* TaNb5W4Mo2 [I4mm]: PBEsol E_f -0.09 eV atom⁻¹
* In2PSb [I-42d]: r²SCAN+D3(BJ) E_f -0.27 eV atom⁻¹